First-principles data

| formula | space group | system | method | result |
|---|---|---|---|---|
| Ba6In5 | Immm | - | DFT-r2SCAN | log moment slope with log volume 2.15; hydrostatic bulk modulus 19.3 GPa |
| FePdTeO6 | P42nm | - | r2SCAN+U | net moment 0.44 μB per atom |
| Tl3SmSc2Te6 | C2/m | - | r2SCAN+rVV10 | electron mass (along a) 0.55 m_e; electron mass (along b) 0.68 m_e; electron mass (normal to the ab plane) 18 m_e |
| MgHfCo2 | Fm-3m | - | DFT-r2SCAN | volume 14.6 Å³ per atom |
| ZrTiNb | Pm | - | DFT-r2SCAN | nearest neighbours (Ti–Nb) 2.77 Å; nearest neighbours (Zr–Zr) 2.91 Å |
| BaNiCuSi | P6_3mc | - | DFT-r2SCAN | states at the Fermi level per eV per atom of its element (Ba 5d) 0.52; states at the Fermi level per eV per atom of its element (Ni 3d) 0.59; states at the Fermi level per eV per atom of its element (Cu 3d) 0.12; states at the Fermi level per eV per atom of its element (Si 3p) 0.44 |
| Hf5Ru4In | P4/mmm | - | DFT-r2SCAN | unscreened plasma energy of free electrons 2.95 eV; least unscreened plasma energy over polarisations 2.63 eV; lowest plasmon 12.93 eV; sunlight absorbed by an opaque piece 45 %; daylight through a 10 nm film 20 %; width of hyperbolic range 0.00 eV |
| Zr4Fe3Ru | P4/mmm | 99Ru Mössbauer spectrum | DFT-r2SCAN | isomer shift against Ru metal (Ru) -0.01 mm/s; quadrupole coupling (Ru) 0.02 mm/s |
| BaSr2Cd4 | Immm | - | DFT-r2SCAN | electrons per atom (filled shells, Ba 5p) 6.0; band centre from the Fermi level (filled shells, Ba 5p) -14.17 eV; electrons per atom (filled shells, Cd 4d) 10; band centre from the Fermi level (filled shells, Cd 4d) -9.04 eV |
| In4HfTe4 | R-3 | - | r2SCAN+rVV10 | nearest neighbours (Hf–Te) 2.86 Å; nearest neighbours (In–Te) 3.09 Å |
| Pd2Cu2Au3 | C2/m | - | DFT-r2SCAN | energy of formation -0.10 eV per atom |
| SrMg2Cu4 | I4/mcm | - | DFT-r2SCAN | shear modulus 18.7 GPa; Young's modulus 50.3 GPa; Poisson ratio 0.34; density 5.02 g/cm³; hydrostatic bulk modulus 53.6 GPa; universal anisotropy index 0.38 |